Simulation summary

[LDA] InVO4-I, Cd-for-In substitution (site 1 of 2), 1 in 4: total spin magnetic moment of the cell = 1 Bohr magnetons, maximum local spin moment = 0.404 Bohr magnetons
[TASK] ferroelectric orthorhombic ZrO2, Ca-for-Zr substitution, 12.5% Ca: total spin magnetic moment of the cell = 2 Bohr magnetons, maximum local spin moment = 0.455 Bohr magnetons
[rVV10] W3MoSeTe7 (P3m1), Bi substituting for Te (site 3 of 7), 1 in 21 (remark: doubtful): total spin magnetic moment of the cell = 0.290 Bohr magnetons, maximum local spin moment = 0.054 Bohr magnetons
[r2SCAN+D3(BJ)] ZrGe5N8 (I-4, #82), neutral Ge vacancy defect (site 2 of 2), 28-atom cell (remark: doubtful: the cell, or its vacuum, may be too small for this result): total spin magnetic moment of the cell = 2 Bohr magnetons, maximum local spin moment = 0.624 Bohr magnetons
[LDA] Na2ThAs2 (P-3m1, #164), neutral As vacancy defect, 45-atom cell (remark: doubtful): total spin magnetic moment of the cell = 0.008 Bohr magnetons, maximum local spin moment = 0.000 Bohr magnetons
[LDA] RbTlI2 (R3m, #160), Pb-for-Tl substitution, 1 in 7 (remark: doubtful: the moment doesn't fit the electron count, so bands are partly filled on this k-mesh): total spin magnetic moment of the cell = 0.750 Bohr magnetons, maximum local spin moment = 0.455 Bohr magnetons
[GGA-PBEsol] Ge2N2O (Cmc21, #36), Re-for-Ge substitution, 25% Re (remark: doubtful: the moment doesn't fit the electron count, so bands are partly filled on this k-mesh): total spin magnetic moment of the cell = 0.695 Bohr magnetons, maximum local spin moment = 0.285 Bohr magnetons
[GGA-PBEsol] LiNbO3-type MgTiO3 (R3c), Mn substituting for Ti, 12.5% Mn: total spin magnetic moment of the cell = 3 Bohr magnetons, maximum local spin moment = 2.452 Bohr magnetons
[BEEF-vdW] wolframite InTaO4, Pt-for-In substitution, 12.5% Pt: total spin magnetic moment of the cell = 0.999 Bohr magnetons, maximum local spin moment = 0.590 Bohr magnetons
[r²SCAN] Y6NiBr10 (P-1, #2), Se-for-Br substitution (site 4 of 5), 1 in 20: total spin magnetic moment of the cell = 1 Bohr magnetons, maximum local spin moment = 0.076 Bohr magnetons
[vdW-DF2] orthorhombic SiSe2, vanadium-for-Si substitution, 1 in 12: total spin magnetic moment of the cell = 1 Bohr magnetons, maximum local spin moment = 1.054 Bohr magnetons
[AM05] Cd6ZnS4Se3 (R3m), Sb substituting for S (site 3 of 4), 1 in 12 (remark: doubtful: the moment doesn't fit the electron count, so bands are partly filled on this k-mesh): total spin magnetic moment of the cell = 0.747 Bohr magnetons, maximum local spin moment = 0.337 Bohr magnetons
[r2SCAN+rVV10] tetragonal perovskite SrHfO3, Ru-for-Hf substitution, 1 in 6: total spin magnetic moment of the cell = 2 Bohr magnetons, maximum local spin moment = 1.270 Bohr magnetons
[r²SCAN] NaLiMnS2 (P1, #1), neutral Li-on-Na antisite defect, 30-atom cell: total spin magnetic moment of the cell = 0.000 Bohr magnetons, maximum local spin moment = 4.304 Bohr magnetons
[r2SCAN+rVV10] HfTe5 (Cmcm, #63), W-for-Hf substitution, 1 in 6 (remark: doubtful: the moment doesn't fit the electron count, so bands are partly filled on this k-mesh): total spin magnetic moment of the cell = 1.236 Bohr magnetons, maximum local spin moment = 0.826 Bohr magnetons
[rVV10] InGa5S6 (P3m1, #156), Pb-for-In substitution, 1 in 4 (remark: doubtful: the moment doesn't fit the electron count, so bands are partly filled on this k-mesh): total spin magnetic moment of the cell = 0.556 Bohr magnetons, maximum local spin moment = 0.098 Bohr magnetons